| Compound | Space group | System | Functional | Remark | Result |
|---|---|---|---|---|---|
| monoclinic Ge1 Sc1 Te3 | P21/m | - | DFT-LDA | doubtful: it includes the strain energy of another functional's geometry | formation energy -0.58 eV/atom |
| stannite Cu2CdSiTe4 | I-42m | - | DFT (PBEsol) | - | volume 27.3 Å³/atom |
| cubic V2 W1 | Fd-3m | Mn_V, 1 in 16 | r2SCAN+rVV10 | doubtful: it includes the strain energy of another functional's geometry | substitution energy 0.28 eV |
| SrMgPt2Zn | I-4m2 | Ca substituting for Sr, 1 in 5 | r2SCAN meta-GGA | - | substitution energy 0.01 eV |
| Ir1 Mo1 | - | slab model of the (110) surface, about 10 Å thick ({100} on the underlying cubic axes) | r2SCAN meta-GGA | - | density of states within about 0.2 eV of the Fermi level 0.882 states/eV per atom |
| orthorhombic O2 Sr1(001) surface | Immm | 9.7 Å film | r2SCAN meta-GGA | - | electron affinity 1.23 eV |
| Heusler MnFe2Si | - | Au_Fe, 1 in 16 | r2SCAN meta-GGA | doubtful | density of states within about 0.4 eV of the Fermi level 0.707 states/eV per atom; spin polarisation near the Fermi level 82.91 %; net spin moment of the cell 27.01 μB; largest spin moment on one atom 2.927 μB |
| Ba4Pt4Ga6SnPb | P1 | - | N12 | - | density of states within about 0.4 eV of the Fermi level 0.528 states/eV per atom |
| cubic Ba2 In1 O6 Os1 | Fm-3m | Rb_Ba, 1 in 6 | r2SCAN+D3(BJ) | not the ground state | net spin moment of the cell 8 μB; largest spin moment on one atom 1.479 μB |
| tetragonal Ca4 Mg1 Sr1(110) surface | P4/mmm | 8.5 Å film | HSE12s | - | density of states within about 0.2 eV of the Fermi level 0.959 states/eV per atom |
| A15 Nb3Al | Pm-3n | Ti_Nb, 1 in 24 | PET-OMAD-S (machine-learned potential) | - | substitution energy -0.10 eV |
| BaZnCl4 | Pbcn | (001) surface, 3.4 Å film | r2SCAN meta-GGA | - | electron affinity 2.28 eV |
| tetragonal Pt5 Ti4 Zn1(101) surface | P4/mmm | 11.1 Å film | DFT (PBEsol) | - | work function 4.29 eV |
| rhombohedral C1 Cr2(11-20) surface | R-3m | 4.1 Å film | HSE06 hybrid DFT | - | work function 4.00 eV |
| tetragonal Fe1 Ge1 K2 Te4 | I-42m | Va_Fe^{×}, 32-atom cell, from the pure elements | DFT (PBEsol) | - | formation energy 0.45 eV |
| TaAu2Cu | P4/mmm | - | PET-OMat-S (machine-learned potential) | - | volume 16.3 Å³/atom |
| orthorhombic Hg1 Se2 Zn1(100) surface | Pna21 | 10.7 Å film | HLE16 | - | ionization energy 7.13 eV |
| hexagonal Ga1 Mg4 Pt2 Si1 | P-6m2 | Pt_Ga^{×}, 32-atom cell | HSE06 hybrid DFT | doubtful | density of states within about 0.4 eV of the Fermi level 0.224 states/eV per atom |
| orthorhombic Al1 Au2 Pd3 | Cmmm | - | OFR2 | - | density of states within about 0.4 eV of the Fermi level 0.300 states/eV per atom |
| Zr2AuAl2 | P4/mbm | (100) surface, 13.1 Å film | WC | doubtful: it includes the strain energy of another functional's geometry | surface energy 2.06 J/m2 |
| monoclinic Al5 As5 In2 P2 | Cm | P_As^{×} (site 3 of 5), 42-atom cell, from the pure elements | SevenNet-0 (machine-learned potential) | - | formation energy -0.18 eV |
| orthorhombic Cl1 H2 Li1 O1 | Pmma | Se_Cl, 1 in 8 | r2SCAN+rVV10 | - | net spin moment of the cell 1 μB; largest spin moment on one atom 0.460 μB |
| LaHf2Pd9 | P4/mmm | Pt substituting for Pd (site 1 of 4), 1 in 18 | DFT (PBEsol) | - | density of states within about 0.4 eV of the Fermi level 0.133 states/eV per atom |
| tetragonal Fe2 Ni2 Pd1(100) surface | P4/mbm | 10.1 Å film | DFT (PBEsol) | - | work function 4.45 eV |